Calculated properties

The reaction O-[C3H9Si]* + MoCl5 → O-MoCl4* + [C3H9Si]Cl at a full inhibitor layer of (dimethylamino)trimethylsilane (bound by SiMe3(NMe2) + H* → SiC3H9* + C2H7N; 2.7 per nm²) on a-MoO₃ with 4.1 OH/nm² (Mo native oxide model) (lateral cell area: 1.46 nm²) was studied in optB88-vdW//r²SCAN+rVV10 (remark: not checked against measurements; one patch of a glass that a learned potential made), where its energy change of reaction from isolated reactants to adsorbed products equals 0.16 eV and its E(separated products) − E(separated reactants) equals 0.07 eV.

The reaction [C7H8N]* + MoO2Cl2 → Cl* + [C7H8N]MoO2Cl at a full inhibitor layer of p-toluidine (bound by toluidine → C7H8N* + ½ H2; 5.6 per nm²), less one molecule per cell, on bare TiN(100) surface (lateral cell area: 1.78 nm²) was studied in r²SCAN+rVV10 (remark: not checked against measurements), where its E(separated products) − E(separated reactants) equals -0.01 eV.

The reaction InCp → In* + C5H5* (InCp = (cyclopentadienyl)indium) at a full inhibitor layer of butanethiol (bound by BuSH → C4H9S* + ½ H2; 5.9 per nm²) on Mo(110) (clean surface) (lateral cell area: 1.54 nm²) was studied in rev-vdW-DF2//r²SCAN+rVV10 (remark: not checked against measurements; other bonds change too; the inhibitors move aside, over an unknown barrier), where its energy change of reaction from isolated reactants to adsorbed products equals 1.54 eV.

Within optB88-vdW//r²SCAN+rVV10, the reaction O-H* + HfCl4 → O-HfCl3* + HCl at a full inhibitor layer of CF3C2H4SH (bound by CF3C2H4SH + OH* → C3H4SF3* + H2O; 3.3 per nm²) on amorphous HfO₂ with 6.7 OH/nm² (lateral cell area: 1.19 nm²) (remark: not checked against measurements; one patch of a glass that a learned potential made) is found to have an energy change of reaction from isolated reactants to adsorbed products of -0.72 eV.

Within optB88-vdW//r²SCAN+rVV10, the reaction MoO2Cl2 → MoO2Cl* + Cl* at a full inhibitor layer of aniline (bound by aniline → C6H6N* + ½ H2; 3.9 per nm²), less one molecule per cell, on pristine cubic TaN(100), distorted (lateral cell area: 1.54 nm²) (remark: not checked against measurements; its electronic state is in doubt; the ideal slab's distortion is peculiar to this cell) is found to have an energy change of reaction from isolated reactants to adsorbed products of -6.13 eV.

The reaction MoO2(acac)* + H2 → (MoO2(acac)·H2)* (with its H-H bond parted) on amorphous WO3 with 4.1 OH per nm² (a model of tungsten's native oxide), carrying the product of MoO2(acac)2 → MoO2(acac)* + acac* (lateral cell area: 1.46 nm²) was studied in HSE06-D3(BJ)//r²SCAN+rVV10 (remark: not checked against measurements; one patch of a glass that a learned potential made; other bonds change too; the path was followed in a higher electronic state; the precursor's own reaction is doubtful), where its energy change of reaction from isolated reactants to adsorbed products equals -0.86 eV.

The reaction N-H* + Ru(tmm)(CO)3 → N-Ru(CO)3(tmm·H)* (Ru(tmm)(CO)3 = tricarbonyl(trimethylenemethane)ruthenium) at a full inhibitor layer of 1,2-ethanedithiol (bound by ethanedithiol + NH2* → C2H5S2* + NH3; 3.4 per nm²), less one molecule per cell, on amorphous Si3N4 with 4.3 NH2 and 4.3 NH per nm² (1.16 nm² cell) was studied in ωB97M-V//r²SCAN+rVV10 (remark: not checked against measurements; its edge-sharing tetrahedra may be unusually reactive; one patch of a glass that a learned potential made; the reference layer relaxed to a lower form; the slab has a lower form), where its energy change of reaction from isolated reactants to adsorbed products equals 0.07 eV.

Within ωB97M-V//r²SCAN+rVV10, the reaction O-H* + Ru(dmpd)2 → O-Ru(dmpd)* + Hdmpd (Ru(dmpd)2 = bis(2,4-dimethylpentadienyl)ruthenium) on amorphous Al₂O₃ with 7.2 OH/nm² (lateral cell area: 2.22 nm²) (remark: not checked against measurements; one patch of a glass that a learned potential made; the slab has a lower form) is found to have an energy change of reaction from isolated reactants to adsorbed products of -0.42 eV, an E(separated products) − E(separated reactants) of 0.36 eV and a byproduct desorption energy, E_des of 0.78 eV.

Within r²SCAN+rVV10, the reaction MoO2(acac)2 → C10H13MoO6* + H* (by C-H scission; MoO2(acac)2 = bis(acetylacetonato)dioxomolybdenum) on bare Cu(111) (1.48 nm² cell) (remark: not checked against measurements) is found to have an energy change of reaction from isolated reactants to adsorbed products of -2.18 eV.

The reaction AlHMe2 → AlHMe* + Me* (AlHMe2 = hydridodimethylaluminium) on Ru(0001) (clean surface) (lateral cell area: 1.01 nm²) was studied in rev-vdW-DF2//r²SCAN+rVV10 (remark: not checked against measurements; other bonds change too), where its reaction energy from the separated reactants to the adsorbed products, with the surface annealed equals -3.33 eV.

Within r²SCAN+rVV10, the reaction O-[C3H9Si]* + Si(NCO)4 → O-Si(NCO)3* + [C3H9Si]NCO at a full inhibitor layer of (dimethylamino)trimethylsilane (bound by SiMe3(NMe2) + H* → SiC3H9* + C2H7N; 2.8 per nm²) on amorphous SiO₂ with 4.1 OH/nm² (lateral cell area: 1.45 nm²) (remark: not checked against measurements; one patch of a glass that a learned potential made; the slab has a lower form) is found to have an energy change of reaction from isolated reactants to adsorbed products of -0.73 eV.

Within HSE06-D3(BJ)//r²SCAN+rVV10, the reaction C4H9S* + H2 → BuSH + H* at a full inhibitor layer of butanethiol (bound by BuSH + OH* → C4H9S* + H2O; 5.7 per nm²) on OH-covered wurtzite CoO(0001) (5.7 bridging OH/nm²) as a model for the native oxide on Co (lateral cell area: 1.40 nm²) (remark: r2SCAN+rVV10 missed its lab check on layers' densities and losses; the reference surface relaxed to a lower form; the surface rearranged as it relaxed) is found to have an E(separated products) − E(separated reactants) of 1.91 eV.

The reaction MoCl5 → MoCl4* + Cl* on bare tetragonal W₂N(001), β-Mo₂N-type (lateral cell area: 1.46 nm²) was studied in RPBE//r²SCAN+rVV10 (remark: not checked against measurements; its electronic state is in doubt; the slab has a lower form), where its reaction energy from the separated reactants to the adsorbed products, with the surface annealed equals -4.68 eV.

Within optB88-vdW//r²SCAN+rVV10, the reaction MoCl5 → MoCl4* + Cl* at a full inhibitor layer of bis(dimethylamino)dimethylsilane (bound by SiMe2(NMe2)2 → SiC4H12N* + C2H6N*; 1.3 per nm²) on clean C54-TiSi₂(001) surface (lateral cell area: 1.57 nm²) (remark: not checked against measurements; other bonds change too; the inhibitors move aside, over an unknown barrier; the slab has a lower form) is found to have an energy change of reaction from isolated reactants to adsorbed products of -5.24 eV.

The reaction Ru(EtCp)2 → Ru(EtCp)* + EtCp* (Ru(EtCp)2 = bis(ethylcyclopentadienyl)ruthenium) at a full inhibitor layer of trimethoxy(propyl)silane (bound by Si(nPr)(OMe)3 → SiC6H15O3* + ½ H2; 1.4 per nm²), less one molecule per cell, on bare Co(0001) (1.47 nm² cell) was studied in rev-vdW-DF2//r²SCAN+rVV10 (remark: not checked against measurements), where its energy change of reaction from isolated reactants to adsorbed products equals -1.64 eV.

Within r²SCAN+rVV10, the reaction Hf(NMe2)4 → C8H23HfN4* + H* (by C-H scission, on the surface's metal atoms; Hf(NMe2)4 = tetrakis(dimethylamido)hafnium) at a full inhibitor layer of aniline (bound by aniline → C6H6N* + ½ H2; 3.5 per nm²), less one molecule per cell, on (2×1) oxygen-covered W(110) surface (½ ML in threefold sites) (lateral cell area: 1.70 nm²) (remark: not checked against measurements; a product has no bond to the surface, and might desorb) is found to have an energy change of reaction from isolated reactants to adsorbed products of -0.88 eV.